First-principles data

When Co 4-atom cluster on α-cristobalite SiO2(101) with 4.9 Cl per square nanometre (most stable 3D or vertical isomer) is calculated with r²SCAN+rVV10 (remark: may include a change of the surface itself), the minimum intra-cluster Co-Co bond length is 2.26 Å, the nearest-neighbour distance to surface O is 1.94 Å, the Q_Bader of the cluster is 0.51 e, the cluster net spin magnetic moment from Hirshfeld analysis is 6.2 Bohr magnetons and the E_adh, frozen free-cluster reference (positive = bound) is 1.17 eV.